Crystal & Symmetry & System & Method & Remark & Result \\
\hline
monoclinic zirconia & - & aluminum–germanium defect pair (Al_{Zr}–Ge_{Zr}), charge -3, atom: O with 1 Al at 1.90 Å, 1 Ge at 2.01 Å and 1 Zr at 2.09 Å, 1.9 Å from the defect & HSE06 ΔSCF on r2SCAN geometries & such values missed their lab check & O 1s BE shift referenced to the same crystallographic site in the pristine host -0.84 eV; O 1s BE shift referenced to the mean over O sites in the pristine host -1.09 eV \\
gas-phase protolysis MnCp2 + HBr → MnCpBr + CpH & - & - & ωB97M-V//ωB97X-D3(BJ) & this method missed its lab check on transition metals' reaction enthalpies; a ground state's spin is unsure & 298 K reaction enthalpy -61.4 kJ mol⁻¹; molar Gibbs energy change on reaction at 100 °C and a pressure of 1 bar -67.6 kJ mol⁻¹; molar Gibbs energy change on reaction at 200 °C and a pressure of 1 bar -69.6 kJ mol⁻¹; molar Gibbs energy change on reaction at 300 °C and a pressure of 1 bar -71.4 kJ mol⁻¹; molar Gibbs energy change on reaction at 400 °C and a pressure of 1 bar -73.2 kJ mol⁻¹ \\
aminated (001)-oriented monoclinic HfO2 with surface densities of 3.8 nm⁻² for bridging NH2 and 3.8 nm⁻² for bridging OH & - & O atom (in CO2; bonded to C, and to Hf of the surface) of reacted CO2 (turned into CH2NO2 (with NH2 from the slab, on Hf)), surface coverage 0.95 nm⁻² & r2SCAN on r2SCAN+rVV10 geometries & the surface is metastable, as it has a lower form; other products may be lower & O Bader charge (ground state) -1.24 e; q_Bader(O) with the core hole (hole charge included) -0.70 e; gain in QTAIM electron population of the adsorbate due to the core hole (exaggerates the charge transfer) 0.41 \\
bixbyite In2O3 & Ia-3 & Te on O's site, net spin 0 μB at charge +6 and 1 μB at charge +5, in a metastable form at charge +6 & r2SCAN meta-GGA & it has rearranged away from the named sites; a lower state was found; one charge is never the lowest (negative U); an unsure charge correction; such values missed their lab check & Franck–Condon shift dFC in charge state +6, from the geometry of charge state +5 1.38 eV \\
a-InGaZnO (In:Ga:Zn = 5:1:6) & - & O atom (of a hydroxyl; neighbours In at 2.18 Å (which has 5 O), In at 2.22 Å (6 O), In at 2.55 Å (6 O); H at 0.971 Å; 0.97 Å from the defect) at interstitial H (charge +1; as a hydroxyl; nearest metals In at 2.6 Å, In at 2.7 Å, In at 2.7 Å, Zn at 2.9 Å and Ga at 2.9 Å) & HSE06 ΔSCF on r2SCAN geometries & a learned potential made the glass; includes a lasting rearrangement of the glass; without the cell's charged background, about 0.2 eV higher per unit of positive charge & O 1s chemical shift in binding energy, referenced to the average of all O sites in the defect-free film 1.81 eV \\
amorphous In–Ta mixed oxide, In:Ta = 5:1 in at.% & - & - & r2SCAN meta-GGA & a learned potential made the glass; not checked against measurements & percentage of 4-coordinated Ta 2 %; percentage of 5-coordinated Ta 7 %; percentage of 6-coordinated Ta 82 %; percentage of 7-coordinated Ta 10 % \\
aluminum nitride & P6_3mc, no. 186 & ordered alloy with yttrium at a site fraction x = 1/4 on the aluminum sublattice, wurtzite-type, uncharged Al3YN4 cell in space group P3m1 with full (0001) monolayers of Y, [0001] tensile loading with all other stresses relaxed to zero & r2SCAN meta-GGA & the cell distorts with no load, and only one orientation of that was followed; a plane has slipped, so the cell is no longer wurtzite & bond distance r_Al–N (bond with the largest elongation, ε_tensile = 12.5%) 2.056 Å; bond distance r_Al–N (bond with the largest elongation, ε_tensile = 13.8%) 2.083 Å; bond distance r_Al–N (bond with the largest elongation, ε_tensile = 15%) 2.108 Å; bond distance r_Al–N (bond with the largest elongation, ε_tensile = 16.2%) 2.131 Å; bond distance r_Al–N (bond with the largest elongation, ε_tensile = 17.5%) 2.137 Å \\
(001)-oriented anatase TiO2/SnO2 superlattice & - & 5/1 superlattice, fully relaxed, space group I-4m2, ideal anatase axes with a ≤ b, single domain, 0 K, clamped strain & r2SCAN+rVV10 with PBEsol's Born charges and ε∞ & this method missed its lab check & out-of-plane εr between E = ±1 MV/cm 20.5; out-of-plane polarisation induced by a field of 1 MV/cm 1.72 μC/cm2; stored energy density ∫E dP from 0 to 1 MV/cm normal to the layers 0.85 J/cm³ \\
hydroxylated (0001) slab of hexagonal La2O3 (OH coverage: 10.0 nm⁻²) & - & O atom (bonded to H and C, and to La of the surface; accepting 2 H bonds from O, donating an H bond to O) of intact adsorbed iPrOH, surface coverage 0.83 nm⁻² & r2SCAN ΔSCF on r2SCAN+rVV10 geometries & its lab check passed, but had no case like this; one of several forms of this termination; the surface is metastable, as it has a lower form; the substrate's O line converged slowly; a little less sure, as it converged slowly & O 1s binding energy shift relative to the substrate peak 3.74 eV; final-state relaxation term in BE(O 1s) − BE(substrate O 1s) 1.58 eV \\
reaction HfCp2(NH)Cl* → HfCp2(NH)* + Cl* on Hf/N-terminated HfN(100) & - & - & harmonic transition-state theory on RPBE//rev-vdW-DF2 & - & log10 of the forward rate constant in s⁻¹ at 200 °C 11.2; log10 of the forward rate constant in s⁻¹ at 300 °C 11.4; log10 of the forward rate constant in s⁻¹ at 400 °C 11.6 \\
a-InGaZnO (In:Ga:Zn = 2:1:3) & - & Zn atom (neighbours O at 1.96, 2.11, 2.15, 2.18 and 2.18 Å; nearest metal Ga at 2.84 Å; 2.64 Å from the defect) at interstitial H (charge +1; as a hydroxyl; nearest metals Zn at 2.4 Å, Ga at 2.4 Å, In at 2.4 Å, Zn at 2.6 Å and In at 2.7 Å) & HSE06 ΔSCF on r2SCAN geometries & not checked against measurements; a learned potential made the glass; includes a lasting rearrangement of the glass; without the cell's charged background, about 0.2 eV higher per unit of positive charge & Zn 2p chemical shift in binding energy, referenced to the average of all Zn sites in the defect-free film 0.43 eV \\
adlayer of cod on Al/Cu-terminated θ-CuAl2(101) & - & 1.41 nm² cell, cod: 1,5-cyclooctadiene & rev-vdW-DF2 & not checked against measurements; at best metastable in rev-vdW-DF2; a forced packing, past saturation & coverage-averaged adsorption energy at 4.3/nm², per adsorbate, negative when stable 0.12 eV \\
CH3CH2I adsorbed on the Mo(110) surface with 2.3 preadsorbed acetylacetonate ligands per nm² & - & 1.75 nm² cell, acac: acetylacetonate & r2SCAN+rVV10//rev-vdW-DF2 & the same calculation in rev-vdW-DF2 missed its lab check on clean surfaces; the layer has a lower arrangement that the search missed; the clean surface's cell may differ in width & ΔΔE_ads vs. clean surface (positive = weaker binding) 0.44 eV \\
amorphous In-Zn oxide (In:Zn = 5:1) & - & O atom (bonded to 4 In; 1.95 Å from the defect) at interstitial H (charge +1; as a hydroxyl; nearest metals In at 2.6 Å, In at 2.8 Å, In at 2.9 Å, In at 2.9 Å and In at 3.1 Å) & r2SCAN meta-GGA & not checked against measurements; a learned potential made the glass; without the cell's charged background, about 0.2 eV higher per unit of positive charge; with the core hole its sign may differ & initial-state chemical shift of the O 1s binding energy from its mean in the defect-free film 0.07 eV; ΔEB(O 1s, initial state) with respect to the same site in the defect-free cell 0.05 eV \\
bare W(110) slab & - & C atom (bonded to 2 H and 2 C; one of 2 alike) of intact adsorbed (benzene)(1,3-cyclohexadiene)ruthenium, surface coverage 0.88 nm⁻² & PBEsol ΔSCF on r2SCAN+rVV10 geometries & its lab check passed, but had no case like this; partly dissociated, with a bond stretched by over 18% & binding energy of the C 1s photoemission line (zero at the Fermi level, calibrated using one measured line) 285.07 eV \\
superlattice of alternating (110) layers of perovskite BaTiO3 and BaZrO3 & - & 2 and 2 cation planes in turn, stress-free, space group Pma2, pseudocubic axes a ≤ b & r2SCAN+rVV10 & not checked against measurements; the cell is polar, so this may be a frozen ferroelectric's response & ionic contribution to the polarization based on formal charges 14.9 μC/cm2 \\
the reaction CH2NCCH* → CHCN* + CH2* on Al/Cu-terminated η2-CuAl(001) (axes b < c < a) & - & - & r2SCAN+rVV10//rev-vdW-DF2 & the same calculation in rev-vdW-DF2 missed its lab check & activation energy from the adsorbed reactant 1.30 eV; apparent activation energy relative to the gas-phase reactant -2.40 eV \\
nitrogen interstitial in the subsurface region of Cu(111) & - & least strongly bound atom of the N adlayer (9.9 nm⁻², 5 per cell), lowest-energy site at a depth of up to 2.15 Å, other adatoms remaining on the surface & rev-vdW-DF2 & the layer reconstructs the surface, and other reconstructions may be lower; metastable, as a structure with a displaced host atom lies over 1 eV lower & N local vibrational mode (LVM) frequency, lowest of three, host frozen 456 cm-1; N vibrational frequency (second highest of three modes, frozen lattice) 521 cm-1; highest of the three vibrational frequencies of N (host atoms fixed) 560 cm-1 \\
4H-silicon carbide & - & substitutional mercury impurity at the silicon site (Hg_{Si}), 4H polytype, charge 0, spin 1, on the hexagonal site of Si, about Cs symmetry, nucleus: C with 3 Si at 1.84 to 1.86 Å and 1 Hg at 2.19 Å, 3.54 Å from the atom with the most spin, mean of 2 alike & DD-PBE0 on HSE06 geometries & - & isotropic ¹³C hyperfine coupling constant 13.5 MHz; b(¹³C) (where A∥ = a + 2b) 16.1 MHz; atomic spin population (Voronoi partitioning) 0.355 electrons \\
the gas-phase addition MoO2(acac)2 + CH3OH → MoO(CH3O)(acac)2(OH) & - & acac: acetylacetonate & transition-state theory with Eckart tunneling on ωB97M-V//ωB97X-D3(BJ) & not checked against measurements; part of the path wasn't followed, so the barrier may be higher; may be far slower at low pressure & log₁₀ reaction probability per collision (100 °C, high-pressure limit) -19.0; log₁₀ reaction probability per collision (200 °C, high-pressure limit) -16.4; log₁₀ reaction probability per collision (300 °C, high-pressure limit) -14.6; log₁₀ reaction probability per collision (400 °C, high-pressure limit) -13.3 \\
aqueous [Cd(C2H8N2)(OH)(H2O)3]⁺ & - & octahedral, singlet, ligand bound by 2 amine N; ligand, in any protonation state: ethylenediamine & B3LYP-D4/C-PCM with 12 explicit outer waters & - & average Cd–N(amine) bond length 2.343 Å; mean cadmium–oxygen distance for coordinated OH⁻ 2.240 Å; average cadmium–water bond length 2.462 Å; no. of H-bonds donated to outer H₂O 8; number of hydrogen bonds donated to the solute by outer-shell water molecules 5 \\
layered hexagonal phase of AlN containing magnesium at 8.33% and hafnium at 8.33% of the cation sites, constrained to stay flat & - & lattice-matched in plane to wurtzite (0001), biaxially strained by +2%, one SQS supercell (Al40Mg4Hf4N48) & r2SCAN+rVV10 & not checked against measurements & energy relative to the wurtzite film 191.3 meV per formula unit \\
single Ru adatom on bare rutile TiO2(110) & - & - & rev-vdW-DF2 & the same calculation in r2SCAN+rVV10 missed its lab check on metal adatoms; the adatom is metastable, as it's lower once it enters or rearranges the surface; depends on the slab's thickness & atomic adsorption energy with respect to the isolated atom (negative means binding) -3.085 eV \\
NH2(ads) on Rh(100) & - & surface cell area 1.16 nm² & rev-vdW-DF2 & - & adsorbate formation energy averaged over the layer, 11.2 nm⁻², with chemical potentials set by NH3(g) and H2(g) -0.24 eV; adsorbate formation energy averaged over the layer, 12.0 nm⁻², with chemical potentials set by NH3(g) and H2(g) -0.14 eV; adsorbate formation energy averaged over the layer, 13.8 nm⁻², with chemical potentials set by NH3(g) and H2(g) 0.01 eV \\
bare rutile SnO2(110) & - & ordered monolayer of the phosphonic acid C10H6F17O3P (R-PO(OH)2 → RPO3H* + H*, R = 1H,1H,2H,2H-perfluorodecyl, H* on a surface anion), molecules packed at 1.86 per nm², 2 to a cell & BEEF-vdW on rev-vdW-DF2 geometries & this kind of calculation missed its lab check; sensitive to the slab's thickness; such changes were mostly too negative; protons moved, so the layer isn't quite the equation's product & work function change upon coating (vacuum level shift, no band bending) 0.04 eV \\
Li/Si co-substituted wurtzite GaN with cation-site fractions of 4.17% Li and 8.33% Si & - & zero stress, one Ga42Si4Li2N48 SQS supercell, coherent switching path through the planar layered-hexagonal structure & DFT-LDA & not checked against measurements & energy barrier for polarization reversal 456.1 meV per formula unit; reaction energy of polarization switching, E_final − E_initial, without dopant rearrangement -2.2 meV per formula unit; half the switched polarization along c 137.9 μC/cm2 \\
elementary step Al(C2H5)3* → Al(C2H5)2* + C2H5* over the Al termination of RuAl(100) in the presence of preadsorbed fluorine (11.2 atoms/nm²) & - & surface cell area 1.07 nm² & r2SCAN+rVV10//rev-vdW-DF2 & the same calculation in rev-vdW-DF2 missed its lab check on clean surfaces' barriers; the layer rearranges into a higher form than its reference, and a lower one may exist; it binds differently on the clean surface & ΔEa,app (covered − clean), with gas-phase reference states -0.50 eV \\
ordered Hf0.5Zr0.5O2 & Pc, no. 7 & scandium–yttrium defect pair (Sc_{Hf}–Y_{Zr}), 0 charge state, polar o-phase, Hf and Zr ordered on alternate (001) planes & r2SCAN meta-GGA & - & net Bader charge of one oxygen atom located 4.5 Å from the centre of the defect -1.34 e; net Bader charge of one oxygen atom located 4.9 Å from the centre of the defect -1.34 e \\
amorphous oxide of Ga and Zn in the atomic ratio 1:5 & - & O atom (bonded to 4 Zn; 2.91 Å from the defect) at interstitial H (charge +1; as a hydroxyl; nearest metals Zn at 2.5 Å, Zn at 2.6 Å, Zn at 2.6 Å, Zn at 2.7 Å and Zn at 2.7 Å) & r2SCAN meta-GGA & such values missed their lab check; a learned potential made the glass; includes a lasting rearrangement of the glass & ¹⁷O quadrupole coupling C_Q (eQV_zz/h) -2.56 MHz; quadrupole asymmetry parameter η 0.41 \\
near-interface hydrogen interstitial in a-Al2O3/bixbyite-In2O3(001) & - & 2.1 Å from interface 1 on the bixbyite In2O3 side, q = +1: bonded to 1 O, q = -1: bonded to 1 In & HISS & one site in one model; shallow levels aren't counted; its depth differs with its charge & charge state q of lowest formation energy for EF from VBM to CBM of bixbyite In2O3 1 e \\
intermediate of the gas-phase reaction Hf(N(CH3)2)4 + Si(NH2)4 → Hf(N(CH3)2)3(NH2) + Si(NH2)3(N(CH3)2) & - & singlet, with both the old and the new bonds; second reactant: a molecular model of an amino group; surface modeled: silicon nitride & PBE0-D3(BJ)//ωB97X-D3(BJ) & not checked against measurements & 298 K enthalpy referenced to the isolated reactants -69.4 kJ mol⁻¹ \\
Si on Ti's site in a stack of amorphous Al2O3 between TiN(001) electrodes with 5.2 more O per nm² & - & 1.0 angstrom from the electrode's outer atomic plane at interface no. 1, bonding partners 5 N and 1 O, 8.6×10¹³ per square centimetre & HSE06 hybrid DFT & one site in one model; the defect moves or rebonds away from this site & Bader charge on Si 3.19 e \\